Simulation summary

## diamond-cubic Ge in Fd-3m, (211) surface
DFT (r2SCAN) results
surface energy: 1.25 J/m2
experiment: Ge (Fd-3m): surface energy = 1.06 J/m² ({111} implied)

## CsZr3F13 in R-3m, (10-11) surface
r2SCAN+rVV10 results
surface energy: 0.37 J/m2

## NiV2Cl6 in C2/m, (20-1) surface
r2SCAN+U results
surface energy: 0.48 J/m2

## Cs3AuO in P6_3/mmc, (10-11) surface
DFT (r2SCAN) results
surface energy: 0.18 J/m2

## Mg3VNiCu in F-43m, (331) surface
DFT (r2SCAN) results
surface energy: 1.39 J/m2

## ordered Hg0.2Zn0.8Se in P2_1, (102) surface
r2SCAN+rVV10 results
surface energy: 0.45 J/m2

## GeNb4Te8 in Imm2, (110) surface
DFT (r2SCAN) results
surface energy: 0.30 J/m2

## Ta20Os7Au3 in Amm2, (031) surface
DFT (r2SCAN) results
surface energy: 2.94 J/m2